Calculated properties

Formula  System  Functional  Remark  Bulk energy difference ΔE, parent phase minus monoclinic (P21/c) phase [meV per cation]
free-standing ZrO2 slab (parent phase: cubic Fm-3m, orientation: (111), cation layers: 5)  45 Å² surface cell, 1 HF added to each of the top and bottom faces  one-shot HSE06 on r2SCAN+rVV10 orbitals and geometries  not checked against measurements  174.4
a free-standing (011) film of 5 cation layers cut from polar orthorhombic (Pmn21) HfO2  indexed on a 3.4 × 5.1 × 3.8 Å cell, with 2 × (O replaced by 2 F) on each face per 43 Å² cell, faces named by its polarization as cut  PBEsol on r2SCAN+rVV10 geometries  not checked against measurements  115.1